First-principles data

rev-vdW-DF2//r²SCAN+rVV10 run on Si(100)-(2×1), with one F on each dimer atom, etch step (*Ge)SiF3 + F(g) → *Ge• + SiF4(g) (F• breaking the last Si-Ge back bond, from the Si side; once the site has reacted with 2 F2; Ge in place of two of the site's Si neighbours), 1.18 nm² cell (remark: not checked against measurements; other bonds change too) finished: net reaction energy including product desorption, relative to the separated reactants = -4.61 eV, E(adsorbed products) − E(separated reactants) = -4.98 eV, ΔE_des of the gaseous product = 0.36 eV
rev-vdW-DF2 run on the reaction Al(N(CH3)2)Cl* → Al(N(CH3)2)* + Cl* on Al-terminated γ-TiAl(110) (remark: this method puts whole depositions too far uphill) finished: ΔE_rxn (species adsorbed separately) = 0.81 eV
HSE06-D3(BJ)//r²SCAN+rVV10 run on a-SiO₂ (4.1 OH/nm²), reaction O-H* + SiH3Cl → O-SiH2Cl* + H2, 1.45 nm² supercell (remark: not checked against measurements; one patch of a glass that a learned potential made; the slab has a lower form) finished: ΔE_rxn (separated reactants → adsorbed products) = -0.92 eV, energy of the separated products relative to the separated reactants = -0.85 eV, reaction energy including product desorption, relative to the separated reactants, with the surface annealed = -1.05 eV, energy required to desorb the gaseous product = 0.07 eV
RPBE//rev-vdW-DF2 run on the reaction Al(CH3)ClI* → AlClI* + CH3* on Al-terminated θ-CuAl2(001) (remark: this method puts whole depositions too far uphill) finished: ΔE_rxn (species adsorbed separately) = 0.16 eV
r²SCAN+rVV10 run on bare (110) face of tungsten, reaction Hf(NMe2)4 → C8H23HfN4* + H* (by C-H scission; Hf(NMe2)4 = tetrakis(dimethylamido)hafnium) at a full inhibitor layer of trimethoxy(phenyl)silane (bound by SiPh(OMe)3 → SiC9H13O3* + ½ H2; 1.3 per nm²), 1.48 nm² supercell (remark: not checked against measurements; other bonds change too) finished: ΔE_rxn (separated reactants → adsorbed products) = -1.82 eV
RPBE//rev-vdW-DF2 run on the reaction acac* → CH3C(CH)O* + CH3CO* on Cu(111), acac: acetylacetonate (remark: not checked against measurements) finished: ΔE_rxn (species adsorbed separately) = 1.08 eV
optB88-vdW//rev-vdW-DF2 run on *CCOH → *CCO + *H over Rh(211) (remark: not checked against measurements) finished: ΔE_rxn (species adsorbed separately) = -0.14 eV
r²SCAN+rVV10//rev-vdW-DF2 run on Ir(PF₃)₂(a) → Ir(PF₃)(a) + PF₃(a) on the iridium (111) surface (remark: this method puts whole depositions too far uphill) finished: ΔE_rxn (species adsorbed separately) = -0.03 eV
RPBE//rev-vdW-DF2 run on the reaction O2* → 2 O* on Ru(0001) precovered with 1.9 (EtCp) per nm², 1.59 nm² cell (remark: not checked against measurements; an adsorbed state may be short-lived) finished: ΔE_rxn (species adsorbed separately) = -2.66 eV
RPBE//rev-vdW-DF2 run on reaction SiFI* → SiI* + F* on Si-terminated ZrSi2(021) (axes c < a < b) (remark: not checked against measurements) finished: ΔE_rxn (species adsorbed separately) = -0.38 eV
r²SCAN+rVV10//rev-vdW-DF2 run on the reaction N2H4* + Cl* → NH2NH* + HCl* on Mo(110) precovered with 8.9 Cl per nm², 1.12 nm² cell (remark: not checked against measurements; the layer rearranges into a higher form than its reference, and a lower one may exist) finished: ΔE_rxn (species adsorbed separately) = 0.23 eV
r²SCAN+rVV10//rev-vdW-DF2 run on reaction CH3* → CH2* + H* on Al-terminated RuAl(100) precovered with 5.6 CH3 per nm², surface cell area 1.07 nm² (remark: not checked against measurements; the layer rearranges into a higher form than its reference, and a lower one may exist) finished: ΔE_rxn (species adsorbed separately) = 0.69 eV
rev-vdW-DF2 on r²SCAN+rVV10 geometries run on amorphous Si₄₀C₄₄H₆₀ (SiC:H, [H] = 42 at.%), reaction Si-CH3 + H2O → Si-OH + CH4 of one molecule with one Si-CH3 bond, for cleavage of one typical Si–C bond of length 1.88 Å, Si center bound to 4 C, departing C bound to 3 H and 1 Si, angles at C of 106°, 108° and 120° to the bond (remark: the same calculation in r2SCAN+rVV10 missed its lab check on reaction energies; the glass is a bond-switching model) finished: energy change on reaction (starting from the free gas and the empty glass, by-product lost to the gas phase, negative if energetically favoured) = -1.15 eV
r²SCAN+rVV10//rev-vdW-DF2 run on the reaction Ir(CH2CHCH2)2* + H* → Ir(CH2CHCH2)* + CH3CHCH2* on Si-terminated IrSi(011) (axes b < a < c) (remark: this method puts whole depositions too far uphill) finished: ΔE_rxn (species adsorbed separately) = -0.32 eV
optB88-vdW//rev-vdW-DF2 run on splitting of chemisorbed CHNH₂ into adsorbed CNH₂ and a hydrogen adatom on Si-terminated CoSi₂(111) (remark: not checked against measurements) finished: ΔE_rxn (species adsorbed separately) = 0.09 eV
r²SCAN+rVV10 run on a-HfO₂ (6.7 OH/nm²), reaction O-H* + Hf(MeCp)2Me(OMe) → O-Hf(MeCp)2Me* + MeOH (Hf(MeCp)2Me(OMe) = methoxo(methyl)bis(methylcyclopentadienyl)hafnium) at a full inhibitor layer of bis(dimethylamino)dimethylsilane (bound by SiMe2(NMe2)2 + H* → SiC4H12N* + C2H7N; 1.7 per nm²), less one molecule per cell,, 1.19 nm² supercell (remark: not checked against measurements; a spectator ligand has slipped on or left its metal; one patch of a glass that a learned potential made) finished: ΔE_rxn (separated reactants → adsorbed products) = -0.43 eV
HSE06-D3(BJ)//r²SCAN+rVV10 run on native copper oxide modeled as Cu₂O(100) with 5.6 bridging OH nm⁻², reaction O-H* + Ru(PhEt)(Et-chd) → O-Ru(PhEt)(Et-chd·H)* (Ru(PhEt)(Et-chd) = (1-ethyl-1,4-cyclohexadiene)(ethylbenzene)ruthenium), 1.43 nm² supercell (remark: not checked against measurements) finished: ΔE_rxn (separated reactants → adsorbed products) = -0.29 eV
rev-vdW-DF2 run on reaction CNH2* → NH2* + C* on N-terminated ε-TaN(10-11) (remark: not checked against measurements) finished: ΔE_rxn (species adsorbed separately) = -0.63 eV
optB88-vdW//rev-vdW-DF2 run on NH₂NH* dissociation to NH₂N* and H* on the Mo/N termination of β-Mo₂N(001) (remark: not checked against measurements) finished: ΔE_rxn (species adsorbed separately) = -0.04 eV
optB88-vdW//rev-vdW-DF2 run on surface reaction Hf(NH)Br₂_ads → HfNBr₂_ads + H_ads on HfN(100), Hf/N termination (remark: this method puts whole depositions too far uphill; the program warned about an electronic state) finished: ΔE_rxn (species adsorbed separately) = -0.08 eV
rev-vdW-DF2 run on splitting of chemisorbed BBB into adsorbed B2 and a boron adatom on Si-terminated NiSi₂(111) (remark: not checked against measurements; the surface itself rearranges) finished: ΔE_rxn (species adsorbed separately) = 1.02 eV
r²SCAN+rVV10//rev-vdW-DF2 run on decomposition of surface-bound W(CH₃) to W* and CH₃* on Si-terminated tetragonal WSi₂ (112) (remark: this method puts whole depositions too far uphill) finished: ΔE_rxn (species adsorbed separately) = 0.04 eV
r²SCAN+rVV10//rev-vdW-DF2 run on the reaction SiHCH2CHCH2* → SiCH2CHCH2* + H* on Si-terminated PtSi(011) (axes b < a < c) (remark: not checked against measurements) finished: ΔE_rxn (species adsorbed separately) = -0.31 eV
RPBE//rev-vdW-DF2 run on reaction CoH(tmeda)Cl* + H* → Co(tmeda)Cl* + H2* on Al/Co-terminated CoAl(110), tmeda: tetramethylethylenediamine (remark: this method puts whole depositions too far uphill; the program warned about an electronic state) finished: ΔE_rxn (species adsorbed separately) = 1.22 eV